{"formula": "chlorinated m-HfO2(-111) with Cl coverages of 2.3 nm⁻² terminal and 6.9 nm⁻² bridging", "case": "etch step *HfCl3 + HCl(g) → *HfCl3-Cl + H (on 1 O) (HCl splitting its H-Cl bond), 1.31 nm² surface cell", "xc": "r2SCAN+rVV10", "remark": "includes the strain of a crowded layer", "length of the Hf–Cl bond formed in the reaction, in the product geometry [Å]": 2.48}